* Co<sub>4</sub>Pt<sub>3</sub>Pd<sub>2</sub>Ni (P4/mmm): r2SCAN meta-GGA calculated VBM–CBM gap 0.0 eV
* Mo4Cr3 (I4/mmm): HSE06 hybrid DFT calculated VBM–CBM gap 0.0 eV
* CoPt<sub>2</sub>Ni (Pmm2): HSEsol calculated VBM–CBM gap 0.0 eV
* TlTaOBr4 (C2): HSE06 hybrid DFT calculated VBM–CBM gap 2.2 eV
* Cs4ZnAs2 (R-3m): HISS+SOC calculated VBM–CBM gap 1.4 eV
* Ga<sub>2</sub>Ge<sub>2</sub>O<sub>7</sub> (C2/c): PBEsol0 calculated VBM–CBM gap 5.4 eV
* Na<sub>2</sub>Li<sub>3</sub>RuO<sub>4</sub> (C2): HSE06 hybrid DFT calculated VBM–CBM gap 2.9 eV
* Cs<sub>4</sub>Cl<sub>3</sub>Br (I4/mmm): HLE17 calculated VBM–CBM gap 6.1 eV
* MnGe<sub>4</sub>Se<sub>5</sub>(110) slab (I4), 12.3 Å film: r2SCAN meta-GGA calculated VBM–CBM gap 0.8 eV
* HfTl2Ga (Fmmm): rev-vdW-DF2 calculated VBM–CBM gap 0.0 eV
* Ru<sub>3</sub>CoAl<sub>4</sub> (I4/mmm): HSE06 hybrid DFT calculated VBM–CBM gap 0.0 eV
* Bi3AsTe3 (P21/m), (010) surface, 8.6 Å film: HSE06 hybrid DFT calculated VBM–CBM gap 0.4 eV